DFT results

Crystal; Space group; Case; Theory; Remark; Result
ZnO; -; N on the O site, defects with charge +1 and 2 unpaired electrons, no phonon scattering by free carriers, mean over crystal directions; r2SCAN + T-matrix and Boltzmann transport; "this method missed its lab check on dopants that give free carriers; the defect's scattering is probably a little low; leaves out scattering by the defect's spin or reorientation; sensitive to a small gap between the defect's levels"; "threshold defect concentration (10% decrease in lattice thermal conductivity κ_lat, 300 K) 2.2e+19 cm⁻³; threshold defect concentration (50% decrease in lattice thermal conductivity κ_lat, 300 K) 3.2e+20 cm⁻³"
β-Si3N4; -; P at an interstitial site, charge state +2, 1 unpaired electron, free-carrier scattering neglected, directionally averaged; PBEsol (partly with r2SCAN force constants) + T-matrix and Boltzmann transport; "the same calculation in r2SCAN missed its lab check on dopants that give free carriers; the defect's scattering is probably a little low; leaves out scattering by the defect's spin or reorientation; this method makes the pure crystal's conductivity far too high; a defect's relative effect may be much too large"; "threshold defect concentration (10% decrease in lattice thermal conductivity κ_lat, 300 K) 8.3e+18 cm⁻³; threshold defect concentration (50% decrease in lattice thermal conductivity κ_lat, 300 K) 1.1e+20 cm⁻³"
GaAs; -; Mn at an interstitial site, +2 charge state with 5 unpaired e⁻, excluding scattering by free carriers; HSE06 (partly with r2SCAN force constants) + T-matrix and Boltzmann transport; "the same calculation in r2SCAN missed its lab check on dopants that give free carriers; the defect's scattering is probably a little low; leaves out scattering by the defect's spin or reorientation"; "threshold defect concentration (10% decrease in lattice thermal conductivity κ_lat, 300 K) 1.9e+19 cm⁻³; threshold defect concentration (50% decrease in lattice thermal conductivity κ_lat, 300 K) 2.9e+20 cm⁻³"
ZnInGaO4; #160; W on the Zn site, modeled as ordered, net charge +4 per defect, ignoring phonon scattering by free carriers, mean over all directions; PBEsol (partly with r2SCAN force constants) + T-matrix and Boltzmann transport; "the same calculation in r2SCAN missed its lab check on dopants that give free carriers; the defect's scattering is probably a little low; the real, disordered material conducts heat much less well"; "threshold defect concentration (10% decrease in lattice thermal conductivity κ_lat, 300 K) 1.1e+19 cm⁻³; threshold defect concentration (50% decrease in lattice thermal conductivity κ_lat, 300 K) 2.4e+20 cm⁻³"
GaN; -; Fe at an interstitial site, defects with charge +1 and 3 unpaired electrons, no phonon scattering by free carriers, mean over crystal directions; PBEsol (partly with r2SCAN force constants) + T-matrix and Boltzmann transport; "the same calculation in r2SCAN missed its lab check on dopants that give free carriers; the defect's scattering is probably a little low; leaves out scattering by the defect's spin or reorientation"; "threshold defect concentration (10% decrease in lattice thermal conductivity κ_lat, 300 K) 3.9e+18 cm⁻³; threshold defect concentration (50% decrease in lattice thermal conductivity κ_lat, 300 K) 5.4e+19 cm⁻³"
AlN; -; Pt on the Al site, defects with charge +1 and 2 unpaired electrons, no phonon scattering by free carriers, mean over crystal directions; r2SCAN + T-matrix and Boltzmann transport; "this method missed its lab check on dopants that give free carriers; the defect's scattering is probably a little low; leaves out scattering by the defect's spin or reorientation"; "threshold defect concentration (10% decrease in lattice thermal conductivity κ_lat, 300 K) 1.8e+18 cm⁻³; threshold defect concentration (50% decrease in lattice thermal conductivity κ_lat, 300 K) 3.6e+19 cm⁻³"
α-Al2O3; #167; Ta on the Al site, charge q = 0, 2S = 2, direction-averaged; PBEsol (partly with r2SCAN force constants) + T-matrix and Boltzmann transport; "the same calculation in r2SCAN missed its lab check; leaves out scattering by the defect's spin or reorientation; may not be converged in the phonon mesh; sensitive to a small gap between the defect's levels"; "threshold defect concentration (10% decrease in lattice thermal conductivity κ_lat, 300 K) 1.1e+19 cm⁻³; threshold defect concentration (50% decrease in lattice thermal conductivity κ_lat, 300 K) 2.1e+20 cm⁻³"
ZnTe; -; H on the Te site, charge state +1, H relaxed off-center, resembling an interstitial–vacancy pair, free-carrier scattering neglected; PBEsol (partly with r2SCAN force constants) + T-matrix and Boltzmann transport; "the same calculation in r2SCAN missed its lab check on dopants that give free carriers; the defect's scattering is probably a little low"; "threshold defect concentration (10% decrease in lattice thermal conductivity κ_lat, 300 K) 2.5e+18 cm⁻³; threshold defect concentration (50% decrease in lattice thermal conductivity κ_lat, 300 K) 3.5e+19 cm⁻³"
AlSb; F-43m; Mn on Al's site, charge -1, 5 unpaired electrons, no free-carrier scattering; r2SCAN + T-matrix and Boltzmann transport; "this method missed its lab check on dopants that give free carriers; the defect's scattering is probably a little low; leaves out scattering by the defect's spin or reorientation"; "threshold defect concentration (10% decrease in lattice thermal conductivity κ_lat, 300 K) 6.9e+18 cm⁻³; threshold defect concentration (50% decrease in lattice thermal conductivity κ_lat, 300 K) 1e+20 cm⁻³"
monoclinic HfO2; P21/c; interstitial As, charge +3, no free-carrier scattering, averaged over directions; HSE06 (partly with r2SCAN force constants) + T-matrix and Boltzmann transport; "the same calculation in r2SCAN missed its lab check on dopants that give free carriers; the defect's scattering is probably a little low; the host's anharmonic force constants fit less well than usual"; "threshold defect concentration (10% decrease in lattice thermal conductivity κ_lat, 300 K) 2.5e+19 cm⁻³; threshold defect concentration (50% decrease in lattice thermal conductivity κ_lat, 300 K) 4e+20 cm⁻³"
InAs; -; vanadium on the In site, charge-neutral, N↑ − N↓ = 2; HSE06 (partly with r2SCAN force constants) + T-matrix and Boltzmann transport; "the same calculation in r2SCAN missed its lab check; leaves out scattering by the defect's spin or reorientation"; "threshold defect concentration (10% decrease in lattice thermal conductivity κ_lat, 300 K) 2.7e+19 cm⁻³; threshold defect concentration (50% decrease in lattice thermal conductivity κ_lat, 300 K) 4e+20 cm⁻³"
C; #227; substitutional W impurity, net charge: -1, unpaired electrons: 1, free-carrier scattering omitted; HSE06 (partly with r2SCAN force constants) + T-matrix and Boltzmann transport; "the same calculation in r2SCAN missed its lab check on dopants that give free carriers; leaves out scattering by the defect's spin or reorientation; rough, as its electronic state depends on the k-points; the force constants are rough"; "threshold defect concentration (10% decrease in lattice thermal conductivity κ_lat, 300 K) 9.3e+17 cm⁻³; threshold defect concentration (50% decrease in lattice thermal conductivity κ_lat, 300 K) 1.3e+19 cm⁻³"
4H-SiC; #186; Sc on the C site, 4H polytype, Sc on the hexagonal C site and relaxed off it, resembling an interstitial next to a vacancy, q = +3, 2 unpaired electrons, carrier scattering excluded, averaged over directions; PBEsol (partly with r2SCAN force constants) + T-matrix and Boltzmann transport; "the same calculation in r2SCAN missed its lab check on dopants that give free carriers; the defect's scattering is probably a little low; leaves out scattering by the defect's spin or reorientation; from a small supercell, whose images affect the defect strongly"; "threshold defect concentration (10% decrease in lattice thermal conductivity κ_lat, 300 K) 1.1e+18 cm⁻³; threshold defect concentration (50% decrease in lattice thermal conductivity κ_lat, 300 K) 2.5e+19 cm⁻³"
zinc-blende GaP; F-43m; interstitial As, charge -1, no free-carrier scattering; PBEsol (partly with r2SCAN force constants) + T-matrix and Boltzmann transport; "the same calculation in r2SCAN missed its lab check on dopants that give free carriers; the defect's scattering is probably a little low; from a small supercell, whose images affect the defect strongly"; "threshold defect concentration (10% decrease in lattice thermal conductivity κ_lat, 300 K) 5.6e+17 cm⁻³; threshold defect concentration (50% decrease in lattice thermal conductivity κ_lat, 300 K) 1e+19 cm⁻³"
cubic In2O3; -; N on the O site, charge state -1, free-carrier scattering neglected; PBEsol (partly with r2SCAN force constants) + T-matrix and Boltzmann transport; "the same calculation in r2SCAN missed its lab check on dopants that give free carriers; the defect's scattering is probably a little low"; threshold defect concentration (10% decrease in lattice thermal conductivity κ_lat, 300 K) 7.7e+20 cm⁻³
Si; -; substitutional S impurity, zero net charge; r2SCAN + T-matrix and Boltzmann transport; "this method missed its lab check; rough, as its electronic state depends on the k-points; sensitive to a small gap between the defect's levels"; "threshold defect concentration (10% decrease in lattice thermal conductivity κ_lat, 300 K) 2.2e+18 cm⁻³; threshold defect concentration (50% decrease in lattice thermal conductivity κ_lat, 300 K) 4.1e+19 cm⁻³"
cubic BAs; -; P at an interstitial site, charge state +1, free-carrier scattering neglected; HSE06 (partly with r2SCAN force constants) + T-matrix and Boltzmann transport; "the same calculation in r2SCAN missed its lab check on dopants that give free carriers; from a small supercell, whose images affect the defect strongly"; "threshold defect concentration (10% decrease in lattice thermal conductivity κ_lat, 300 K) 3.3e+17 cm⁻³; threshold defect concentration (50% decrease in lattice thermal conductivity κ_lat, 300 K) 3.4e+18 cm⁻³"
MgO; Fm-3m; Zr on Mg's site, charge +1, 1 unpaired electron, no free-carrier scattering; r2SCAN + T-matrix and Boltzmann transport; "this method missed its lab check on dopants that give free carriers; the defect's scattering is probably a little low; leaves out scattering by the defect's spin or reorientation"; "threshold defect concentration (10% decrease in lattice thermal conductivity κ_lat, 300 K) 2.2e+19 cm⁻³; threshold defect concentration (50% decrease in lattice thermal conductivity κ_lat, 300 K) 3.5e+20 cm⁻³"